Calculated properties

At the rev-vdW-DF2 level, MgBr₂ (space group P6₃mc, hexagonal) shows a lowest q = 0 optical phonon frequency ν_opt (minus sign if imaginary) of 19.38 cm-1, a mean κ_lat (T = 300 K) of 3.891 W/mK, a lattice thermal conductivity perpendicular to the c axis at 300 K of 5.486 W/mK, a lattice thermal conductivity in the c direction at 300 K of 0.700 W/mK and a direction-averaged lattice contribution to the thermal conductivity at 300 K with every element isotopically pure of 3.924 W/mK.

At the CAM-B3LYP level, KNa₂TlBrCl₃ (space group Pm, monoclinic) (+3% biaxial strain in the (001) plane, other dimensions held) (remark: without LO-TO splitting) shows a top zone-centre optical mode of 152 cm-1.

According to HSEsol, ScAgCuAl (space group F-43m, cubic) has a bulk modulus K of 112 GPa.

At the DFT-r2SCAN level, MgIn₂GeO₆ (space group R3, rhombohedral) shows a calculated direct gap Eg,dir of 2.798 eV.

According to DFT-PBEsol, Al₅P₂AsSb₂ (space group R3m, rhombohedral) (-3% biaxial strain in the (0001) plane, other dimensions held) has an elastic strain energy of 23.59 meV/atom and an average in-plane stress (tensile positive) of -5.420 GPa.

At the SevenNet-0 (machine-learned potential) level, Ga₃AlN₃As (space group Pm, monoclinic) (+2.4% biaxial strain in the (001) plane) shows an elastic strain energy of 6.546 meV/atom and an average in-plane stress (tensile positive) of 3.159 GPa.

At the PET-OMat-S (machine-learned potential) level, Zr₅In₃ (space group Cmmm, orthorhombic) shows a lowest q = 0 optical phonon frequency ν_opt (minus sign if imaginary) of 51.75 cm-1.

According to DFT-r2SCAN, Ge₄Te₇Se (space group P3m1, trigonal) has an E_form of 0.07 eV/atom.

According to DFT-PBEsol, NbNiSn (space group F-43m, cubic) has a cell volume per atom of 17.4 A^3/atom.

According to DFT-r2SCAN, NaAgF₆ (space group R-3, rhombohedral) (remark: without LO-TO splitting) has a top zone-centre optical mode of 637 cm-1.

At the WC level, InGa3P2As2 (space group R3m) (+2.25% shear strain between [0001] and [1-100]) shows an elastic strain energy of 1.287 meV/atom and a shear stress σs of 0.793 GPa.

At the RPA@PBEsol level, Fe2PdAl3 (space group P-3m1) (remark: doubtful: it includes the strain energy of another functional's geometry) shows a mixing enthalpy with respect to Pm-3m FeAl and Pm-3m PdAl of 23.77 meV/atom.

According to HSE12, CaN2 (space group I4/mmm) (on the lattice of SrN2) has a density of states within about 0.2 eV of the Fermi energy of 0.352 states/eV per atom and an avg. Fermi velocity vF of 6.580 10⁵ m/s.

According to SCAN+rVV10, RbKNaSb (space group F-43m, cubic) has a cell volume per atom of 33.6 A^3/atom.

At the vdW-DF2 level, Mg₃Hf₂TiIr₃Ga₃ (space group Imm2, orthorhombic) (+3.6% biaxial strain in the (001) plane) shows an elastic strain energy of 4.571 meV/atom and an average in-plane stress (tensile positive) of 1.511 GPa.

According to HSE12, TaTiCN (space group Pmm2) has a calculated electronic band gap of 0.00 eV.